rhombohedral ordered Ga0.5Al0.5Sb in No. 160, [11-20] axis strained uniaxially by -3%; DFT (PBEsol); lattice constant a: 4.342 Å; lattice constant c: 21.39 Å; density: 4.955 g/cm³; mean distance to the nearest neighbour: 2.636 Å; shortest distance from Al to its first shell of neighbours: 2.640 Å; longest distance from Al to its first shell of neighbours: 2.670 Å
hexagonal Au2AgSn in No. 187, under biaxial strain of +1% in the (0001) plane; DFT-LDA; lattice constant a: 4.206 Å; lattice constant c: 5.385 Å; density: 12.49 g/cm³; mean distance to the nearest neighbour: 2.718 Å; shortest distance from Sn to its first shell of neighbours: 2.784 Å; longest distance from Sn to its first shell of neighbours: 2.784 Å
trigonal ordered In0.5Al0.5Sb in No. 156; DFT-LDA (remark: doubtful: it includes the strain energy of another functional's geometry); energy of formation: -0.10 eV per atom
NaBeAs in F-43m; PBE+D3 (remark: doubtful: it includes the strain energy of another functional's geometry); energy relative to the P63/mmc structure: 186.1 meV/atom
2H-WTe2 in No. 194, under biaxial strain of +0.75% in the (0001) plane; PBE0@PBE; calculated smallest direct gap: 2.087 eV
tetragonal Ca2AlTaO6 in No. 87; DFT-LDA; lattice constant a: 5.302 Å; lattice constant c: 7.667 Å; density: 5.918 g/cm³; mean distance to the nearest neighbour: 1.991 Å; shortest distance from Al to its first shell of neighbours: 1.872 Å; longest distance from Al to its first shell of neighbours: 1.883 Å
hexagonal K5NaSe3 in No. 189; DFT (PBEsol); mean electron mass: 0.25 electron masses
SnGe3Si in R3m; DFT-LDA; volume: 23.8 Å³ per atom